Simulation summary

According to rev-vdW-DF2//r2SCAN+rVV10, the reaction O-H* + TiCl4 → O-TiCl3* + HCl (first ligand exchange) on a-InGaZnO₄ surface, OH coverage 6.9 nm⁻² (1.16 nm² cell) (remark: not checked against measurements; one patch of a glass that a learned potential made) has a reaction energy at the most stable site found, from separated reactants to separated products of -0.90 eV.
According to RPBE//r2SCAN+rVV10, the reaction RuCpEt(CO)2 → Ru(C5H5)(CO)2* + Et* (RuCpEt(CO)2 = dicarbonyl(cyclopentadienyl)(ethyl)ruthenium) on clean (001) surface of C54-TiSi₂ (1.57 nm² cell) (remark: not checked against measurements; other bonds change too; the slab has a lower form) has an adsorbed-product state energy with respect to the isolated reactants (with annealing of the surface) of -0.90 eV.
At the r2SCAN+rVV10//rev-vdW-DF2 level, *CHCHCHCHCCHC → *CCHCHCHCCHC + *H over Ru(10-11) (remark: not checked against measurements) shows a ΔEr (each adsorbed species calculated separately) of -0.80 eV.
According to RPBE//rev-vdW-DF2, CH₃C(CH)OH_ads → CH₃C(CH)O_ads + H_ads on silicon-terminated NiSi₂(111) (remark: not checked against measurements) has a ΔEr (each adsorbed species calculated separately) of -0.51 eV.
At the HSE06-D3(BJ)//r2SCAN+rVV10 level, the reaction [C4H11O3P]* + Ru(tmm)(CO)3 → [C4H11O3P]Ru(tmm)(CO)2* + CO (Ru(tmm)(CO)3 = tricarbonyl(trimethylenemethane)ruthenium) at a full inhibitor layer of butylphosphonic acid (bound by BuPO3H2 + OH* → PC4H10O3* + H2O; 4.5 per nm²) on hydroxylated m-ZrO₂(-111) with 4.5 × 10¹⁴ bridging OH/cm² (1.33 nm² cell) (remark: not checked against measurements; the reference layer relaxed to a lower form) shows a ΔEr for forming the adsorbed products from the non-interacting reactants of 1.49 eV.
At the r2SCAN+rVV10 level, the reaction Hf(NMe2)4 → Hf(NMe2)3* + NMe2* (Hf(NMe2)4 = tetrakis(dimethylamido)hafnium) at a full inhibitor layer of bis(dimethylamino)dimethylsilane (bound by SiMe2(NMe2)2 → SiC6H17N2* + ½ H2; 0.7 per nm²) on bare Co(0001) slab (1.47 nm² cell) (remark: not checked against measurements; the inhibitors move aside, over an unknown barrier) shows a ΔEr for forming the adsorbed products from the non-interacting reactants of -2.34 eV.
At the optB88-vdW//r2SCAN+rVV10 level, the reaction N-H* + SiCl4 → N-SiCl3* + HCl on a-Si₃N₄ with an areal density of 4.3 per nm² for NH₂ and 4.3 per nm² for NH (1.16 nm² cell) (remark: not checked against measurements; its edge-sharing tetrahedra may be unusually reactive; one patch of a glass that a learned potential made; the adsorbed by-product has given its proton to another atom; the slab has a lower form) shows a ΔEr for forming the adsorbed products from the non-interacting reactants of -1.94 eV and an energy cost of desorbing the volatile by-product of 1.31 eV.
According to r2SCAN+rVV10, the etch step (*Si)GeCl3 → *SiCl + GeCl2(g) (GeCl2 leaving; once the site has reacted with 2 Cl2) on Si₀.₅Ge₀.₅(100)-(2×1), with one Cl on each dimer atom (at a site where one Ge atom starts bonded to Cl at 2.17, Cl at 2.17, Cl at 2.17, Si at 2.52 Å, 1.22 nm² cell) (remark: this method missed its lab check on desorption; includes the strain of a crowded layer; one random arrangement of the alloy) has a reaction energy to the separated products of -0.13 eV and an energy of the desorbed gaseous product relative to its adsorbed state of 0.38 eV.
At the optB88-vdW//rev-vdW-DF2 level, the fragmentation of surface-bound Co(CO)₃(NO) into Co(CO)₃ and NO adsorbates on Si-terminated CoSi₂(111) after preadsorption of 2.7 × 10¹⁴ O atoms/cm² (1.12 nm² cell) (remark: this method puts whole depositions too far uphill; the surface itself rearranges) shows a ΔEr (each adsorbed species calculated separately) of -2.00 eV.
At the r2SCAN+rVV10//rev-vdW-DF2 level, the cleavage of one H atom from adsorbed CHNH to form CNH* and H* on the Sc/Si termination of ScSi(010) (axes chosen so that c < a < b) (remark: not checked against measurements) shows a ΔEr (each adsorbed species calculated separately) of 0.01 eV.
According to rev-vdW-DF2, CHCHC* dissociation into CHC* and CH* on N-precovered Rh(111) (4.0 N/nm²) (1.01 nm² cell) (remark: not checked against measurements) has a ΔEr (each adsorbed species calculated separately) of 0.27 eV.
At the RPBE//rev-vdW-DF2 level, cyclo[CH₂CHCHCHCHCH]* → C₆H₆* + H* on W(110) (remark: not checked against measurements) shows a ΔEr (each adsorbed species calculated separately) of -0.86 eV.
At the r2SCAN+rVV10//rev-vdW-DF2 level, the surface reaction IrCl₃* + B* ⟶ IrCl₂* + BCl* on the Ir(111) slab (remark: this method puts whole depositions too far uphill; a bond is so stretched that an adsorbate may be little more than its pieces) shows a ΔEr (each adsorbed species calculated separately) of -0.80 eV.
At the r2SCAN+rVV10//rev-vdW-DF2 level, the reaction Al(N(CH3)2)Br* → Al(N(CH3)2)* + Br* on Al-terminated γ-TiAl(110) (remark: this method puts whole depositions too far uphill; the slab's lower magnetic state isn't used) shows a ΔEr (each adsorbed species calculated separately) of 0.87 eV.
At the RPBE//rev-vdW-DF2 level, the elementary step SiHCl* → SiCl* + H* on the Si-terminated (210) surface of HfSi (cell with b < c < a) (remark: not checked against measurements) shows a ΔEr (each adsorbed species calculated separately) of 0.30 eV.
At the HSE06-D3(BJ)//r2SCAN+rVV10 level, the reaction nPrCOOH → C4H7O2* + H* (by O-H scission, opening one of the surface's Si-O bonds; nPrCOOH = butanoic acid) on methylated amorphous SiO2 (a model of SiOCH), with 2.8 Si-CH3 and 1.4 OH per nm² (1.45 nm² cell) (remark: not checked against measurements; one patch of a glass that a learned potential made; the slab may have a lower form) shows a ΔEr for forming the adsorbed products from the non-interacting reactants of -0.05 eV.